Simulation summary

Pr3NSe3 (Pnma) / r²SCAN+rVV10 / vertical energy gap from the conduction band edge to the next band up 0.49 eV / smallest energy separation to the next band among states near the valence band maximum 0.05 eV / hole effective mass in the lightest direction 0.55 m0 / largest principal effective mass of holes 1.56 m0 / splitting between the spin-up and spin-down valence band maxima 0.00 eV / energy separation to the next band at the valence band maximum 0.13 eV
ScRhSi (Pnma), (001) slab / DFT (r2SCAN) / surface energy σ 2.00 J m-2